HSE12s gives In-site Cd in Ba₂InGa₃Ge₄ (P4̄m2, no. 115) (on 1 of 4 sublattice sites) a near-Fermi-level density of states (DOS, window half-width ≈ 0.4 eV) of 0.273 states/eV per atom.
vdW-DF-C09 gives RuPd₇ (Fm3̄m, no. 225) a near-Fermi-level density of states (DOS, window half-width ≈ 0.4 eV) of 1.643 states/eV per atom.
r2SCAN+D3(BJ) predicts that S-site N (next to 1 Mo and 2 Nb) in NbMo₂ReS₈ (Pmm2, no. 25) (on 1 of 16 sublattice sites) has a near-Fermi-level density of states (DOS, window half-width ≈ 0.4 eV) of 0.364 states/eV per atom.
rev-vdW-DF2 gives Ti₂Se (C2/m, no. 12) a near-Fermi-level density of states (DOS, window half-width ≈ 0.4 eV) of 0.966 states/eV per atom.